When lead at the antimony position (PbSb) in La4SbSe3 (I4/mmm, no. 139) (1 in 5) is calculated with DFT-r2SCAN, the unit cell dimension a is 6.245 Å, the c is 12.46 Å, the mean distance between the dopant and its 6 nearest neighbours is 3.146 Å and the change in average atomic volume is 0.310 %.

We ran DFT-r2SCAN on CaCu4P2 (P2/m, no. 10) and found that its unit cell dimension a is 3.882 Å, its lattice constant b is 3.880 Å, its c is 6.931 Å, its crystallographic density D_x is 5.912 g/cc, its mean NN distance is 2.416 Å and its average bond length from Ca to its 20 closest atoms is 3.226 Å.

When zinc at the aluminum position (ZnAl) in aluminum(III) oxide (Pbcn, no. 60) (1 in 16) is calculated with DFT-r2SCAN, the unit cell dimension a is 7.064 Å, the lattice constant b is 4.813 Å, the c is 4.949 Å, the mean distance between the dopant and its 6 nearest neighbours is 2.042 Å and the change in average atomic volume is 1.186 %.

We ran DFT-r2SCAN on Nb4Rh5As5 (I-4, no. 82) and found that its unit cell dimension a is 9.310 Å and its c is 5.960 Å.

We ran DFT-PBEsol on iron at the nickel position (FeNi) in Cu3Au-type Ni3Sn (1 in 24) and found that its unit cell dimension a is 3.683 Å, its mean distance between the dopant and its 12 nearest neighbours is 2.608 Å and its change in average atomic volume is 0.395 %.

We ran DFT-r2SCAN on a 2D slab of RhPCl2 and found that its unit cell dimension a is 3.483 Å and its vertical height h between the lowest and highest atoms is 4.646 Å.

We ran DFT-r2SCAN on Sc6InGa5 (Immm, no. 71) and found that its unit cell dimension a is 4.752 Å, its lattice constant b is 6.833 Å and its c is 14.24 Å.

When carbon at the nitrogen position (CN) in trisodium nitride (Pm-3m, no. 221) (1 in 8) is calculated with DFT-r2SCAN, the unit cell dimension a is 4.737 Å, the mean distance between the dopant and its 6 nearest neighbours is 2.439 Å and the change in average atomic volume is 1.768 %.

When Mg substituting for Ti in Ti2PdZn (I4/mmm) (1 in 18) is calculated with DFT-r2SCAN, the unit cell dimension a is 3.927 Å, the c is 7.965 Å, the mean distance between the dopant and its 12 nearest neighbours is 2.815 Å and the change in average atomic volume is 0.537 %.

We ran DFT-HSE06 on SrMg2As2 (P-3m1, no. 164) and found that its unit cell dimension a is 4.416 Å, its c is 7.414 Å, its crystallographic density D_x is 3.793 g/cc, its mean NN distance is 2.782 Å and its closest atom–atom distance is 2.676 Å.

When germanium at the arsenic position (GeAs) (site 1 of 2) in Ga4As3Bi (Amm2, no. 38) (16.7% Ge) is calculated with DFT-r2SCAN, the unit cell dimension a is 4.062 Å, the lattice constant b is 8.271 Å, the c is 11.84 Å, the mean distance between the dopant and its 4 nearest neighbours is 2.432 Å and the change in average atomic volume is -0.353 %.

We ran DFT-r2SCAN on MoPd2Au2 (P-3m1, no. 164) and found that its unit cell dimension a is 2.805 Å, its c is 11.81 Å, its crystallographic density D_x is 14.50 g/cc, its mean NN distance is 2.760 Å and its closest atom–atom distance is 2.731 Å.

We ran DFT-r2SCAN on BaGaSnSb3 (P21/m, no. 11) and found that its unit cell dimension a is 9.239 Å, its lattice constant b is 4.515 Å, its c is 9.717 Å, its crystallographic density D_x is 5.691 g/cc, its mean NN distance is 2.925 Å and its angle between the a and c axes of the conventional cell is 95.87 °.

When YRh2PdGa4 (R-3m, no. 166) is calculated with DFT-r2SCAN, the unit cell dimension a is 4.219 Å, the c is 25.75 Å, the crystallographic density D_x is 8.535 g/cc, the mean NN distance is 2.616 Å and the closest atom–atom distance is 2.541 Å.

When LaZn2GaGe (Cmme, no. 67) is calculated with DFT-r2SCAN, the unit cell dimension a is 6.072 Å, the lattice constant b is 6.100 Å and the c is 10.52 Å.

When HfWN2 (P-6) is calculated with DFT-r2SCAN, the unit cell dimension a is 5.231 Å, the c is 5.826 Å, the crystallographic density D_x is 14.08 g/cc, the mean NN distance is 2.091 Å and the average bond length from Hf to its 3 closest atoms is 2.166 Å.

When niobium at the hafnium position (NbHf) in Sc3HfPd4 (R-3m, no. 166) (1 in 4) is calculated with DFT-r2SCAN, the unit cell dimension a is 4.655 Å, the c is 22.95 Å, the mean distance between the dopant and its 8 nearest neighbours is 2.774 Å and the change in average atomic volume is -0.594 %.

We ran DFT-r2SCAN on Pb3SnSSe3 (R3m, no. 160) and found that its unit cell dimension a is 4.304 Å and its c is 42.24 Å.

We ran DFT-r2SCAN on silicon at the phosphorus position (SiP) (site 5 of 8) in ordered Ga0.5Al0.5P (P3m1, no. 156) (1 in 24) and found that its unit cell dimension a is 3.853 Å, its c is 25.49 Å, its mean distance between the dopant and its 4 nearest neighbours is 2.386 Å and its change in average atomic volume is 0.354 %.

We ran DFT-r2SCAN on Mg3CdZn3O7 (R3m, no. 160) and found that its unit cell dimension a is 3.258 Å and its c is 56.60 Å.

We ran DFT-r2SCAN on Rh2Al2Ge (C2/m, no. 12) and found that its unit cell dimension a is 7.168 Å, its lattice constant b is 4.137 Å, its c is 5.171 Å, its crystallographic density D_x is 7.199 g/cc, its mean NN distance is 2.505 Å and its average bond length from Al to its 11 closest atoms is 2.772 Å.

We ran DFT-r2SCAN on silicon at the oxygen position (SiO) in pyrite-type tin(IV) oxide (Pa-3, no. 205) (1 in 16) and found that its unit cell dimension a is 5.235 Å, its mean distance between the dopant and its 3 nearest neighbours is 2.180 Å and its change in average atomic volume is 8.018 %.

We ran DFT-PBEsol on silicon at the antimony position (SiSb) in HgSbAs (P3m1, no. 156) (1 in 9) and found that its unit cell dimension a is 3.940 Å, its c is 5.461 Å, its mean distance between the dopant and its 6 nearest neighbours is 2.703 Å and its change in average atomic volume is -2.001 %.

We ran r²SCAN+D3(BJ) on Bi6S11I (Cm, no. 8) (far pair) and found that its unit cell dimension a is 16.08 Å, its lattice constant b is 12.15 Å, its c is 11.69 Å and its minimum distance between the two iodine atoms is 4.306 Å.